Calculated properties

r2SCAN ΔSCF on r2SCAN+rVV10 geometries gives an O atom (bonded to H and O, and to Hf of the surface; donating an H bond to F; one of 2 alike) of intact adsorbed H2O2 on a-HfO₂ (6.7 F/nm²) (coverage = 0.84/nm2) (remark: not checked against measurements; one small patch, and a learned potential made the glass; the surface is metastable, as it has a lower form; a bond of the surface opens) an initial-state effect on the oxygen 1s binding-energy shift with respect to O bound to H and O in gas-phase H₂O₂ of 2.18 eV.
r2SCAN ΔSCF on r2SCAN+rVV10 geometries gives a surface O atom (bonded to 5 La; 3.3 Å below the adsorbate-free surface's top heavy atom) beside the adsorbed product of the step O-H* + AlCl3 → O-AlCl2* + HCl on hexagonal La₂O₃(0001) hydroxylated to 10.0 OH groups/nm² (coverage = 0.83/nm2) (remark: its lab check passed, but had no case like this; one of several forms of this termination; the surface is metastable, as it has a lower form; the substrate's O line converged slowly; the product may have lower forms) an initial-state O 1s chemical shift referenced to the substrate signal of -0.32 eV.